## Mg3InSn2 [Cmmm]
DFT-r2SCAN results
intensity reflection coefficient at 450 nm: 74 %
intensity reflection coefficient at 550 nm: 81 %
intensity reflection coefficient at 633 nm: 73 %
intensity reflection coefficient at 650 nm: 69 %

## ZnSr2AsP [P21/m]
r2SCAN+rVV10 results
magnitude of e²qQ/h at the As site: 39.0 MHz
As NQR frequency ν_NQR (highest line): 21.0 MHz
EFG Vzz (P): -4.40 ×10²¹ V/m²
quadrupole asymmetry parameter for phosphorus: 0.86